Simulation summary

Formula & Space group & Method & Calculated energy of the minimum direct gap above E$_g$ in G₀W₀ with SO coupling [eV] \\
\hline
scheelite strontium tungstate & I4$_1$/a, No. 88 & G0W0@r2SCAN (with r2SCAN's spin-orbit coupling added) & 0.00 \\
silver zinc indium sulfide AgZn$_2$InS$_4$ & I$\bar{4}$2m, No. 121 & G0W0@r2SCAN (with r2SCAN's spin-orbit coupling added) & 0.00 \\